Computed values

r2SCAN gives Hg3SbSr4 (100) (space group I4/mmm, No. 139) a surface energy of 0.56 J/m².